Simulation summary

With HSE06 hybrid DFT, we obtain for a V<sub>N</sub> center in β-trisilicon tetranitride (charge 0, spin 1/2, on the N site with 3 Si at a mean 1.73 Å, about Cs symmetry, nucleus: N with 3 Si at 1.73 to 1.74 Å, 1.74 Å from the atom with the most spin, mean of 2 alike) a smallest-magnitude principal value of the ¹⁴N hyperfine tensor of 15.5 MHz, a principal component of A(¹⁴N) with the second-largest magnitude of 15.7 MHz, an A(¹⁴N) principal value (largest in magnitude) of 22.4 MHz and a core spin-polarisation contribution to the ¹⁴N Fermi contact term of -1.77 MHz.